{"formula": "cubic double perovskite Ba2ZnUO6", "xc": "r2SCAN", "bulk modulus B0 [GPa]": 122}
{"formula": "copper manganese oxide (CuMn2O6)", "sg": "P-31m", "xc": "r2SCAN+U+rVV10", "heat of formation [eV/atom]": -1.26}